Computed values

At the PBEsol+DMFT level, TiIr2Ga intermetallic (Fm-3m) shows a highest long-lived on-site d-electron moment in the paramagnetic (PM) phase of 0.127 Bohr magnetons, a max. d-shell μ_inst of 1.502 Bohr magnetons and a quasiparticle mass renormalisation of 1.048. According to PBEsol+DMFT, CoInSn4 intermetallic (P4/mmm) (on the lattice of CoAuSn4) has a highest long-lived on-site d-electron moment in the paramagnetic (PM) phase of 0.143 Bohr magnetons, a max. d-shell μ_inst of 1.350 Bohr magnetons and a quasiparticle mass renormalisation of 1.143. According to PBEsol+DMFT, ScRhCu2 intermetallic (P4/mmm) has a highest long-lived on-site d-electron moment in the paramagnetic (PM) phase of 0.035 Bohr magnetons, a max. d-shell μ_inst of 1.131 Bohr magnetons and a quasiparticle mass renormalisation of 1.009. According to PBEsol+DMFT, NbB (niobium monoboride) (Pnma) has a highest long-lived on-site d-electron moment in the paramagnetic (PM) phase of 0.076 Bohr magnetons, a max. d-shell μ_inst of 1.682 Bohr magnetons and a quasiparticle mass renormalisation of 1.070.